Relaxed structures from a DFT study of Ta substituting for Ni at the Σ9 (221)[1-10] symmetric tilt grain boundary in CsCl-type NiAl

They can include metastable forms and reference structures, such as a clean host or a free molecule. Learned potentials proposed many of the starting structures, and made any amorphous part.

A periodic cell (Al84Ni83Ta), relaxed in r2SCAN with the first 21 atoms held:
168
Lattice="6.075 6.075 0 -6.075 6.075 0 0 0 27.7289" pbc="T T T"
Al -4.05 4.291 0.31
Al 0 4.291 0.31
Al 4.05 4.291 0.31
Ni 0 2.107 1.282
Ni -4.05 6.519 1.345
Ni 0 6.519 1.345
Ni 4.05 6.519 1.345
Ni -2.025 8.182 1.282
Ni 2.025 8.182 1.282
Ni -2.025 4.365 26.165
Ni 2.025 4.366 26.165
Ni 0 10.44 26.165
Ni -4.05 5.968 26.339
Ni 0 5.968 26.339
Ni 4.05 5.968 26.339
Al -2.025 2.268 27.45
Al 2.025 2.268 27.45
Al 0 8.343 27.45
Al 0 0.327 27.491
Al -2.025 6.402 27.491
Al 2.025 6.402 27.491
Al -2.025 5.56 2.268
Al 2.025 5.559 2.268
Al -0.001 11.635 2.268
Al -2.026 2.721 2.741
Al 2.025 2.72 2.743
Ni -4.052 4.19 2.727
Ni -0.002 4.189 2.728
Ni 4.048 4.189 2.728
Al 0 8.795 2.741
Ni -0.002 1.558 3.643
Ni -2.024 7.632 3.643
Ni 2.024 7.634 3.641
Al -4.051 6.237 3.988
Al 0 6.234 3.992
Al 4.049 6.235 3.991
Ni -2.024 4.778 4.513
Ni 2.024 4.774 4.514
Ni -0.004 10.853 4.513
Al 0 3.486 5.017
Al -2.027 9.561 5.017
Al 2.024 9.564 5.013
Ni -2.026 2.133 5.417
Ni 2.023 2.127 5.424
Ni -0.001 8.208 5.417
Al -0.003 0.766 5.933
Al -2.024 6.841 5.933
Al 2.024 6.84 5.927
Ni -4.05 5.509 6.375
Ni 0.001 5.503 6.389
Ni 4.048 5.503 6.388
Al -2.026 4.148 6.883
Al 2.023 4.14 6.887
Al -0.002 10.223 6.883
Ni -0.003 2.788 7.372
Ni -2.026 8.863 7.372
Ni 2.022 8.866 7.358
Al -4.052 7.523 7.823
Al -0.001 7.528 7.811
Al 4.046 7.528 7.81
Ni -0.008 0.093 8.335
Ni -2.022 6.168 8.334
Ni 2.023 6.159 8.318
Al -4.053 4.825 8.737
Al -0.001 4.813 8.761
Al 4.045 4.813 8.761
Ni -2.028 3.505 9.259
Ni 2.023 3.496 9.27
Ni -0.002 9.58 9.259
Al -0.002 2.076 9.744
Al 2.022 8.149 9.72
Al -2.029 8.151 9.744
Ni -4.052 6.783 10.149
Ni 0.005 6.793 10.122
Ni 4.038 6.792 10.121
Al 2.022 5.524 10.848
Al -2.028 5.54 10.865
Al -0.003 11.616 10.865
Ni -4.052 4.077 11.011
Ni -0.009 4.064 11.062
Ni 4.054 4.064 11.063
Al -2.028 2.736 11.567
Al 2.021 2.751 11.601
Al -0.004 8.812 11.567
Ni 2.021 7.716 12.236
Ni -0.01 1.683 12.262
Ni -2.022 7.758 12.259
Ni 0 6.126 12.438
Ni 4.044 6.127 12.437
Ni -4.054 6.132 12.503
Al 2.02 9.786 13.387
Al 0.017 3.778 13.552
Al 2.022 5.721 13.61
Al -1.987 5.765 13.618
Al -2.049 9.853 13.552
Al -0.046 11.839 13.618
Al 0.015 7.817 14.121
Al 4.028 7.817 14.121
Al -4.054 7.86 14.156
Ni -2.035 3.916 15.121
Ni 2.021 3.962 15.148
Ni 0.002 9.99 15.121
Ni -0.007 5.599 15.209
Ni 4.05 5.599 15.209
Ta -4.053 5.39 15.385
Al -0.089 0.669 16.14
Al 2.022 6.545 16.142
Al -1.942 6.745 16.14
Ni -4.052 7.976 16.617
Ni 0.019 7.96 16.588
Ni 4.027 7.96 16.588
Al -0.024 3.397 16.676
Al -2.006 9.472 16.676
Al 2.023 9.261 16.916
Ni 2.024 4.507 17.525
Ni -2.1 4.618 17.48
Ni 0.073 10.691 17.479
Al -0.005 5.928 17.894
Al 4.049 5.928 17.894
Al -4.053 6.01 18.042
Ni -0.031 1.33 18.425
Ni 2.022 7.306 18.418
Ni -1.998 7.405 18.424
Al -2.051 2.612 18.896
Al 2.022 2.601 18.939
Al 0.021 8.687 18.897
Ni -0.042 3.946 19.283
Ni -1.986 10.021 19.282
Ni 2.023 10.042 19.388
Al -2.024 5.319 19.84
Al 2.022 5.272 19.839
Al -0.006 11.394 19.84
Ni 0.005 6.645 20.284
Ni 4.04 6.646 20.283
Ni -4.053 6.665 20.362
Al -0.014 1.933 20.798
Al -2.017 8.008 20.798
Al 2.022 7.985 20.79
Ni -2.038 3.274 21.269
Ni 2.022 3.261 21.305
Ni 0.007 9.348 21.269
Al -4.053 4.613 21.745
Al -0.007 4.605 21.708
Al 4.051 4.605 21.707
Ni 2.022 5.948 22.238
Ni -2.026 5.972 22.247
Ni -0.006 12.047 22.247
Al -4.052 7.319 22.696
Al 0.002 7.313 22.66
Al 4.043 7.314 22.659
Ni -0.01 2.555 23.188
Ni -2.02 8.63 23.189
Ni 2.022 8.625 23.176
Al -2.028 3.967 23.65
Al 2.023 3.967 23.659
Al -0.001 10.042 23.65
Ni -4.052 5.32 24.046
Ni -0.007 5.325 24.023
Ni 4.052 5.327 24.022
Al -0.003 0.507 24.757
Al -2.025 6.582 24.757
Al 2.023 6.579 24.751
Ni -0.002 8.046 24.964
Ni 4.047 8.046 24.964
Ni -4.052 8.051 24.981
Al -0.003 3.285 25.517
Al -2.024 9.361 25.516
Al 2.024 9.35 25.516

A periodic cell (Al84Ni83Ta), relaxed in r2SCAN with the first 21 atoms held:
168
Lattice="6.075 6.075 0 -6.075 6.075 0 0 0 27.7289" pbc="T T T"
Al -4.05 4.291 0.31
Al 0 4.291 0.31
Al 4.05 4.291 0.31
Ni 0 2.107 1.282
Ni -4.05 6.519 1.345
Ni 0 6.519 1.345
Ni 4.05 6.519 1.345
Ni -2.025 8.182 1.282
Ni 2.025 8.182 1.282
Ni -2.025 4.365 26.165
Ni 2.025 4.366 26.165
Ni 0 10.44 26.165
Ni -4.05 5.968 26.339
Ni 0 5.968 26.339
Ni 4.05 5.968 26.339
Al -2.025 2.268 27.45
Al 2.025 2.268 27.45
Al 0 8.343 27.45
Al 0 0.327 27.491
Al -2.025 6.402 27.491
Al 2.025 6.402 27.491
Al -2.023 5.592 2.278
Al 2.025 5.579 2.28
Al -0.003 11.668 2.279
Al -2.026 2.742 2.734
Al 2.024 2.736 2.745
Ni -4.052 4.214 2.717
Ni -0.002 4.205 2.737
Ni 4.048 4.205 2.737
Al -0.001 8.816 2.735
Ni 2.024 7.664 3.639
Ni -0.009 1.597 3.662
Ni -2.018 7.672 3.662
Al -4.051 6.267 3.994
Al 0.001 6.264 4.003
Al 4.047 6.264 4.002
Ni -2.017 4.821 4.519
Ni 2.023 4.81 4.532
Ni -0.011 10.896 4.519
Al 0.003 3.528 5.039
Al -2.031 9.602 5.04
Al 2.024 9.614 4.989
Ni -2.028 2.18 5.42
Ni 2.023 2.158 5.433
Ni -0.001 8.255 5.419
Al 2.024 6.884 5.919
Al -0.006 0.808 5.953
Al -2.022 6.883 5.953
Ni -4.051 5.539 6.381
Ni 0.009 5.549 6.416
Ni 4.04 5.549 6.415
Al -2.015 4.202 6.898
Al 2.023 4.18 6.911
Al -0.014 10.276 6.899
Ni 2.023 8.934 7.289
Ni 0.005 2.838 7.4
Ni -2.034 8.914 7.401
Al -4.052 7.55 7.825
Al -0.006 7.595 7.826
Al 4.052 7.594 7.825
Ni 2.023 6.241 8.284
Ni -0.039 0.144 8.376
Ni -1.99 6.218 8.376
Al -4.052 4.872 8.751
Al 0.018 4.883 8.799
Al 4.027 4.883 8.798
Ni 2.023 3.477 9.296
Ni -1.997 3.589 9.29
Ni -0.032 9.665 9.291
Al 2.022 8.298 9.589
Al -0.006 2.136 9.776
Al -2.024 8.21 9.776
Ni -4.053 6.816 10.14
Ni 0.061 6.943 10.203
Ni 3.984 6.944 10.201
Al 2.023 5.441 10.699
Al -1.996 5.634 10.864
Al -0.035 11.708 10.865
Ni -4.052 4.129 11.086
Ni 0.053 4.114 11.124
Ni 3.994 4.114 11.124
Al 2.023 2.714 11.656
Al -1.931 3.001 11.661
Al -0.098 9.074 11.66
Ta 2.023 7.628 12.178
Ni -0.057 1.687 12.327
Ni -1.974 7.761 12.328
Ni 0.03 6.141 12.512
Ni 4.014 6.141 12.509
Ni -4.054 6.198 12.47
Al 2.021 9.885 13.644
Al -0.021 3.724 13.673
Al 2.022 5.476 13.655
Al -2.044 5.743 13.661
Al -2.01 9.799 13.673
Al 0.012 11.818 13.661
Al -4.053 7.815 14.215
Al -0.005 7.874 14.214
Al 4.049 7.873 14.214
Ni 2.022 3.885 15.233
Ni -2.008 3.983 15.215
Ni 0 5.613 15.224
Ni 4.044 5.612 15.225
Ni -0.023 10.058 15.215
Ni -4.053 5.598 15.255
Al 2.022 6.576 16.124
Al -0.008 0.475 16.18
Al -2.022 6.55 16.18
Ni -4.051 7.903 16.642
Ni -0.001 7.934 16.631
Ni 4.048 7.933 16.631
Al -0.003 3.316 16.684
Al -2.026 9.392 16.684
Al 2.023 9.403 16.666
Ni -2.035 4.477 17.578
Ni 2.023 4.497 17.556
Ni 0.007 10.552 17.578
Al -4.052 5.874 17.913
Al -0.001 5.88 17.891
Al 4.046 5.88 17.891
Ni -0.003 1.253 18.427
Ni -2.027 7.329 18.427
Ni 2.022 7.327 18.406
Al -2.027 2.539 18.933
Al 2.023 2.552 18.925
Al -0.003 8.614 18.933
Ni -0.003 3.907 19.33
Ni -2.025 9.982 19.331
Ni 2.024 9.97 19.339
Al 2.023 5.266 19.844
Al -2.029 5.267 19.854
Al -0.001 11.341 19.854
Ni -4.052 6.609 20.304
Ni -0.002 6.598 20.296
Ni 4.049 6.598 20.297
Al -0.004 1.884 20.8
Al -2.026 7.959 20.8
Al 2.023 7.953 20.797
Ni -2.031 3.236 21.284
Ni 2.023 3.236 21.284
Ni 0.001 9.311 21.284
Al -4.052 4.575 21.729
Al -0.004 4.574 21.726
Al 4.049 4.574 21.726
Ni 2.022 5.931 22.242
Ni -2.03 5.935 22.252
Ni -0.002 12.009 22.252
Al -4.052 7.284 22.674
Al -0.001 7.281 22.672
Al 4.047 7.281 22.672
Ni -0.004 2.526 23.184
Ni -2.026 8.6 23.184
Ni 2.023 8.599 23.184
Al -2.028 3.942 23.656
Al 2.023 3.943 23.655
Al -0.001 10.017 23.656
Ni -4.052 5.295 24.04
Ni -0.002 5.293 24.038
Ni 4.047 5.293 24.038
Al -0.002 0.489 24.753
Al -2.026 6.564 24.753
Al 2.023 6.563 24.751
Ni -4.053 8.034 24.971
Ni -0.003 8.033 24.971
Ni 4.047 8.033 24.971
Al -0.001 3.262 25.523
Al -2.026 9.337 25.523
Al 2.024 9.336 25.523

A periodic cell (Al84Ni83Ta), relaxed in r2SCAN with the first 21 atoms held:
168
Lattice="6.075 6.075 0 -6.075 6.075 0 0 0 27.7289" pbc="T T T"
Al -4.05 4.291 0.31
Al 0 4.291 0.31
Al 4.05 4.291 0.31
Ni 0 2.107 1.282
Ni -4.05 6.519 1.345
Ni 0 6.519 1.345
Ni 4.05 6.519 1.345
Ni -2.025 8.182 1.282
Ni 2.025 8.182 1.282
Ni -2.025 4.365 26.165
Ni 2.025 4.366 26.165
Ni 0 10.44 26.165
Ni -4.05 5.968 26.339
Ni 0 5.968 26.339
Ni 4.05 5.968 26.339
Al -2.025 2.268 27.45
Al 2.025 2.268 27.45
Al 0 8.343 27.45
Al 0 0.327 27.491
Al -2.025 6.402 27.491
Al 2.025 6.402 27.491
Al -2.025 5.572 2.272
Al 2.025 5.572 2.271
Al 0 11.645 2.27
Al -2.027 2.73 2.734
Al 2.026 2.73 2.734
Ni -4.053 4.196 2.728
Ni -0.001 4.198 2.727
Ni 4.05 4.196 2.728
Al 0 8.803 2.735
Ni -0.001 1.575 3.639
Ni -2.024 7.651 3.645
Ni 2.023 7.65 3.645
Al -4.049 6.249 3.988
Al -0.001 6.247 3.993
Al 4.049 6.249 3.988
Ni -2.028 4.794 4.517
Ni 2.025 4.795 4.517
Ni -0.001 10.871 4.517
Al -0.001 3.508 5.014
Al -2.024 9.581 5.02
Al 2.022 9.58 5.02
Ni -2.027 2.156 5.404
Ni 2.025 2.156 5.402
Ni -0.001 8.228 5.409
Al -0.001 0.789 5.915
Al -2.026 6.86 5.925
Al 2.024 6.86 5.926
Ni -4.059 5.523 6.391
Ni -0.001 5.515 6.397
Ni 4.056 5.524 6.391
Al -2.036 4.163 6.889
Al 2.032 4.163 6.888
Al -0.002 10.243 6.889
Ni -0.002 2.806 7.356
Ni -2.014 8.884 7.376
Ni 2.009 8.885 7.378
Al -4.046 7.557 7.787
Al -0.003 7.554 7.794
Al 4.041 7.558 7.787
Ni -0.002 0.135 8.3
Ni -2.029 6.188 8.316
Ni 2.025 6.188 8.316
Al -4.063 4.837 8.769
Al -0.003 4.807 8.751
Al 4.057 4.836 8.768
Ni -2.042 3.506 9.275
Ni 2.037 3.505 9.274
Ni -0.002 9.599 9.269
Al -0.003 2.129 9.745
Al -2.016 8.172 9.766
Al 2.01 8.172 9.767
Ni -0.003 6.761 10.101
Ni -4.085 6.86 10.067
Ni 4.079 6.859 10.067
Al -2.149 5.545 10.792
Al 2.142 5.544 10.792
Al -0.003 11.659 10.841
Ni -4.073 4.085 11.097
Ni 4.068 4.085 11.096
Ni -0.003 4.17 11.121
Al -2.036 2.787 11.611
Al 2.03 2.787 11.611
Al -0.004 8.936 11.617
Ni -0.004 1.748 12.303
Ni -4.099 6.241 12.395
Ni 4.093 6.24 12.395
Ni -1.997 7.778 12.37
Ni 1.991 7.778 12.369
Ta -0.003 6.231 12.473
Al -1.986 9.907 13.614
Al 1.978 9.907 13.614
Al -0.004 11.866 13.634
Al -0.004 3.686 13.685
Al -2.254 5.746 13.702
Al 2.247 5.747 13.701
Al -4.073 7.877 14.185
Al 4.065 7.877 14.185
Al -0.003 8.069 14.321
Ni -0.004 5.706 15.027
Ni -2.024 3.988 15.19
Ni 2.016 3.988 15.19
Ni -0.003 10.158 15.23
Ni -4.063 5.665 15.277
Ni 4.057 5.665 15.276
Al -0.003 0.539 16.177
Al -2.005 6.562 16.189
Al 1.999 6.562 16.188
Ni -4.036 7.975 16.625
Ni 4.033 7.975 16.625
Al -2.015 9.441 16.648
Al 2.01 9.441 16.648
Al -0.002 3.367 16.673
Ni -0.002 7.952 16.678
Ni -2.036 4.505 17.572
Ni 2.034 4.506 17.572
Ni -0.001 10.619 17.582
Al -4.054 5.922 17.909
Al -0.003 5.896 17.923
Al 4.049 5.922 17.909
Ni -0.002 1.297 18.428
Ni -2.019 7.361 18.425
Ni 2.014 7.361 18.424
Al -2.034 2.567 18.933
Al 2.029 2.567 18.933
Al -0.002 8.665 18.947
Ni -0.001 3.915 19.332
Ni -2.03 10.01 19.335
Ni 2.027 10.009 19.335
Al -2.024 5.289 19.854
Al 2.02 5.29 19.854
Al -0.002 11.375 19.86
Ni -4.043 6.625 20.309
Ni -0.002 6.628 20.304
Ni 4.04 6.626 20.309
Al -0.002 1.9 20.804
Al -2.025 7.983 20.804
Al 2.02 7.982 20.803
Ni -2.026 3.254 21.288
Ni 2.02 3.255 21.288
Ni -0.003 9.34 21.296
Al -4.05 4.593 21.729
Al -0.003 4.593 21.726
Al 4.045 4.593 21.729
Ni -2.028 5.953 22.251
Ni 2.021 5.953 22.251
Ni -0.004 12.024 22.255
Al -4.052 7.299 22.677
Al -0.003 7.301 22.674
Al 4.047 7.298 22.676
Ni -0.003 2.538 23.185
Ni -2.028 8.616 23.188
Ni 2.024 8.616 23.188
Al -2.026 3.955 23.658
Al 2.022 3.955 23.658
Al -0.002 10.031 23.663
Ni -4.052 5.305 24.039
Ni -0.003 5.31 24.035
Ni 4.046 5.306 24.04
Al -0.002 0.498 24.756
Al -2.027 6.573 24.756
Al 2.023 6.573 24.756
Ni -4.053 8.042 24.973
Ni -0.003 8.04 24.973
Ni 4.047 8.041 24.973
Al -0.001 3.271 25.521
Al -2.026 9.345 25.523
Al 2.024 9.344 25.523

A periodic cell (Al84Ni83Ta), relaxed in r2SCAN with the first 21 atoms held:
168
Lattice="6.075 6.075 0 -6.075 6.075 0 0 0 27.7289" pbc="T T T"
Al -4.05 4.291 0.31
Al 0 4.291 0.31
Al 4.05 4.291 0.31
Ni 0 2.107 1.282
Ni -4.05 6.519 1.345
Ni 0 6.519 1.345
Ni 4.05 6.519 1.345
Ni -2.025 8.182 1.282
Ni 2.025 8.182 1.282
Ni -2.025 4.365 26.165
Ni 2.025 4.366 26.165
Ni 0 10.44 26.165
Ni -4.05 5.968 26.339
Ni 0 5.968 26.339
Ni 4.05 5.968 26.339
Al -2.025 2.268 27.45
Al 2.025 2.268 27.45
Al 0 8.343 27.45
Al 0 0.327 27.491
Al -2.025 6.402 27.491
Al 2.025 6.402 27.491
Al -2.023 5.58 2.274
Al 2.025 5.568 2.272
Al -0.003 11.655 2.274
Al -2.028 2.734 2.735
Al 2.025 2.73 2.741
Ni -4.051 4.208 2.713
Ni -0.005 4.196 2.734
Ni 4.051 4.197 2.733
Al 0.002 8.809 2.735
Ni 2.023 7.647 3.639
Ni -0.01 1.582 3.653
Ni -2.016 7.658 3.653
Al 0.002 6.25 3.998
Al 4.047 6.25 3.998
Al -4.051 6.262 3.982
Ni -2.02 4.809 4.52
Ni 2.023 4.784 4.514
Ni -0.008 10.885 4.52
Al 0 3.512 5.033
Al -2.027 9.588 5.033
Al 2.024 9.596 4.983
Ni -2.031 2.164 5.41
Ni 2.024 2.153 5.428
Ni 0.002 8.24 5.411
Al -0.008 0.795 5.941
Al -2.02 6.87 5.941
Al 2.024 6.855 5.919
Ni -4.051 5.533 6.354
Ni 0.008 5.533 6.408
Ni 4.04 5.534 6.41
Al -2.014 4.181 6.896
Al 2.023 4.166 6.901
Al -0.014 10.256 6.896
Ni 2.023 8.902 7.279
Ni -0.006 2.817 7.397
Ni -2.023 8.892 7.397
Al -4.052 7.555 7.818
Al 0.002 7.582 7.799
Al 4.044 7.582 7.799
Ni 2.023 6.195 8.322
Ni -0.016 0.135 8.357
Ni -2.012 6.21 8.356
Al -4.052 4.839 8.664
Al 0.02 4.848 8.784
Al 4.025 4.848 8.783
Ni 2.023 3.504 9.303
Ni -2.009 3.577 9.33
Ni -0.02 9.653 9.332
Al 2.023 8.211 9.663
Al 0.005 2.134 9.767
Al -2.035 8.209 9.767
Ni -4.053 6.783 10.125
Ni 0.061 6.875 10.079
Ni 3.984 6.874 10.079
Al 2.022 5.611 10.907
Al -1.83 5.683 10.865
Al -0.2 11.759 10.867
Ni 0.055 4.107 11.124
Ni 3.99 4.108 11.124
Ta -4.053 4.267 11.277
Al 2.022 2.78 11.637
Al -1.9 2.705 11.653
Al -0.131 8.779 11.654
Ni 2.022 7.919 12.289
Ni 0.058 1.715 12.44
Ni -2.091 7.789 12.438
Ni 0.019 6.247 12.47
Ni 4.025 6.245 12.47
Ni -4.053 6.29 12.499
Al 0.061 3.842 13.627
Al -2.042 5.641 13.592
Al -2.091 9.917 13.626
Al 0.011 11.717 13.594
Al 2.021 5.828 13.657
Al 2.022 9.708 13.933
Al -0.16 7.861 14.221
Al 4.202 7.862 14.221
Al -4.053 7.934 14.255
Ni -1.995 3.974 15.233
Ni 2.022 4.045 15.215
Ni -4.053 5.652 15.229
Ni -0.016 5.657 15.231
Ni 4.06 5.656 15.232
Ni -0.037 10.049 15.232
Al 0.008 0.492 16.154
Al -2.038 6.567 16.154
Al 2.022 6.557 16.187
Ni -0.004 7.951 16.633
Ni 4.052 7.952 16.633
Al 0.015 3.347 16.667
Ni -4.051 7.957 16.652
Al -2.044 9.422 16.667
Al 2.023 9.426 16.733
Ni -2.017 4.51 17.586
Ni 2.023 4.495 17.598
Ni -0.011 10.584 17.586
Al -4.053 5.902 17.906
Al -0.003 5.896 17.897
Al 4.048 5.896 17.897
Ni -0.001 1.261 18.423
Ni -2.029 7.334 18.423
Ni 2.023 7.348 18.425
Al -2.023 2.561 18.93
Al 2.023 2.552 18.945
Al -0.007 8.635 18.93
Ni 0.002 3.918 19.345
Ni -2.03 9.993 19.345
Ni 2.023 9.993 19.336
Al -2.027 5.28 19.86
Al 2.023 5.284 19.862
Al -0.002 11.355 19.86
Ni -4.052 6.609 20.316
Ni -0.004 6.618 20.298
Ni 4.051 6.618 20.297
Al -0.001 1.894 20.803
Al -2.029 7.968 20.803
Al 2.023 7.971 20.803
Ni -2.023 3.247 21.285
Ni 2.023 3.249 21.291
Ni -0.007 9.322 21.285
Al -4.052 4.579 21.731
Al -0.002 4.587 21.732
Al 4.047 4.587 21.732
Ni -2.03 5.943 22.252
Ni 2.022 5.946 22.254
Ni -0.001 12.019 22.252
Al -4.052 7.29 22.68
Al -0.003 7.291 22.674
Al 4.049 7.292 22.674
Ni -0.001 2.533 23.186
Ni -2.028 8.608 23.186
Ni 2.022 8.605 23.187
Al -2.026 3.948 23.658
Al 2.023 3.951 23.66
Al -0.002 10.023 23.658
Ni -4.052 5.296 24.041
Ni -0.005 5.302 24.041
Ni 4.05 5.302 24.04
Al 0 0.494 24.755
Al -2.028 6.569 24.755
Al 2.023 6.569 24.755
Ni -4.053 8.038 24.974
Ni -0.004 8.037 24.973
Ni 4.049 8.037 24.973
Al -0.001 3.266 25.523
Al -2.026 9.341 25.523
Al 2.024 9.339 25.524

A periodic cell (Al84Ni83Ta), relaxed in r2SCAN with the first 21 atoms held:
168
Lattice="6.075 6.075 0 -6.075 6.075 0 0 0 27.7289" pbc="T T T"
Al -4.05 4.291 0.31
Al 0 4.291 0.31
Al 4.05 4.291 0.31
Ni 0 2.107 1.282
Ni -4.05 6.519 1.345
Ni 0 6.519 1.345
Ni 4.05 6.519 1.345
Ni -2.025 8.182 1.282
Ni 2.025 8.182 1.282
Ni -2.025 4.365 26.165
Ni 2.025 4.366 26.165
Ni 0 10.44 26.165
Ni -4.05 5.968 26.339
Ni 0 5.968 26.339
Ni 4.05 5.968 26.339
Al -2.025 2.268 27.45
Al 2.025 2.268 27.45
Al 0 8.343 27.45
Al 0 0.327 27.491
Al -2.025 6.402 27.491
Al 2.025 6.402 27.491
Al -2.024 5.588 2.27
Al 2.024 5.587 2.27
Al 0 11.664 2.269
Al -2.025 2.746 2.729
Al 2.024 2.746 2.729
Ni -4.052 4.212 2.723
Ni -0.002 4.211 2.725
Ni 4.048 4.212 2.723
Al 0 8.821 2.726
Ni -0.001 1.599 3.646
Ni -2.025 7.674 3.642
Ni 2.024 7.673 3.642
Al -4.049 6.274 3.98
Al 0 6.273 3.983
Al 4.049 6.274 3.981
Ni -2.025 4.824 4.511
Ni 2.022 4.824 4.512
Ni -0.001 10.899 4.507
Al -0.001 3.537 5.015
Al -2.027 9.613 5.01
Al 2.026 9.612 5.009
Ni -2.026 2.182 5.407
Ni 2.024 2.182 5.406
Ni -0.001 8.261 5.4
Al 0 0.82 5.928
Al -2.024 6.898 5.923
Al 2.023 6.898 5.923
Ni -4.046 5.563 6.37
Ni 0 5.564 6.382
Ni 4.046 5.564 6.371
Al -2.023 4.207 6.878
Al 2.022 4.207 6.878
Al -0.001 10.288 6.869
Ni -0.001 2.851 7.364
Ni -2.03 8.935 7.355
Ni 2.028 8.935 7.354
Al -4.05 7.595 7.8
Al -0.001 7.606 7.791
Al 4.048 7.596 7.8
Ni -0.001 0.164 8.328
Ni -2.018 6.242 8.316
Ni 2.017 6.242 8.316
Al -4.044 4.896 8.739
Al -0.001 4.888 8.748
Al 4.041 4.896 8.74
Ni -0.001 9.679 9.234
Ni -2.025 3.577 9.256
Ni 2.023 3.576 9.256
Al -0.002 2.153 9.733
Al -2.027 8.245 9.719
Al 2.024 8.245 9.718
Ni -4.04 6.877 10.109
Ni -0.002 6.889 10.087
Ni 4.036 6.877 10.11
Al -2.02 5.625 10.837
Al 2.015 5.625 10.837
Al -0.002 11.719 10.841
Ni -0.001 4.136 11.037
Ni -4.045 4.175 11.042
Ni 4.042 4.175 11.042
Al -0.002 8.945 11.506
Al -2.025 2.839 11.581
Al 2.02 2.838 11.581
Ni -2.011 7.861 12.232
Ni 2.006 7.861 12.231
Ni -0.003 1.789 12.279
Ni -0.002 6.202 12.379
Ni -4.044 6.257 12.428
Ni 4.039 6.256 12.428
Al -0.002 3.908 13.53
Al -2.064 9.949 13.519
Al 2.059 9.949 13.519
Al -2.022 5.864 13.594
Al 2.018 5.864 13.595
Al -0.002 11.909 13.578
Al -0.001 7.953 13.93
Al -4.094 7.951 14.136
Al 4.087 7.951 14.136
Ni -1.949 4.071 15.12
Ni 1.944 4.071 15.121
Ni -4.093 5.699 15.089
Ni 4.088 5.699 15.088
Ni -0.002 10.08 15.142
Ni -0.002 5.851 15.161
Al -0.002 0.468 16.154
Al -2.126 6.442 16.17
Al 2.123 6.443 16.17
Al -2.205 9.605 16.495
Al 2.202 9.604 16.495
Al -0.002 3.341 16.581
Ni -4.063 7.957 16.583
Ni 4.061 7.956 16.582
Ta -0.002 8.087 16.599
Ni -1.977 4.445 17.607
Ni 1.975 4.446 17.607
Ni -0.001 10.52 17.581
Al -4.055 5.906 17.924
Al 4.051 5.906 17.924
Al -0.002 5.806 17.97
Ni -0.001 1.206 18.413
Ni -1.993 7.337 18.405
Ni 1.99 7.334 18.407
Al -2.027 2.5 18.93
Al 2.022 2.501 18.93
Al -0.001 8.634 19.152
Ni -0.002 3.841 19.349
Ni -2.039 9.958 19.287
Ni 2.037 9.959 19.287
Al -2.026 5.245 19.864
Al 2.021 5.245 19.865
Al -0.002 11.32 19.873
Ni -4.037 6.572 20.311
Ni 4.033 6.572 20.312
Ni -0.003 6.564 20.377
Al -0.003 1.846 20.807
Al -2.036 7.944 20.821
Al 2.031 7.943 20.821
Ni -2.021 3.211 21.281
Ni 2.015 3.211 21.281
Ni -0.003 9.31 21.403
Al -4.043 4.55 21.728
Al -0.003 4.534 21.744
Al 4.037 4.55 21.729
Ni -2.023 5.915 22.256
Ni 2.017 5.915 22.257
Ni -0.004 11.989 22.258
Al -4.05 7.265 22.681
Al -0.003 7.261 22.713
Al 4.045 7.266 22.682
Ni -0.002 2.492 23.2
Ni -2.028 8.59 23.203
Ni 2.023 8.59 23.203
Al -2.025 3.923 23.657
Al 2.021 3.922 23.657
Al -0.002 10.021 23.7
Ni -4.04 5.28 24.045
Ni 4.034 5.28 24.045
Ni -0.002 5.265 24.051
Al -0.002 0.479 24.759
Al -2.022 6.554 24.757
Al 2.019 6.554 24.758
Ni -4.046 8.024 24.975
Ni -0.003 8.032 24.995
Ni 4.041 8.024 24.976
Al -0.001 3.243 25.534
Al -2.029 9.329 25.536
Al 2.027 9.329 25.536
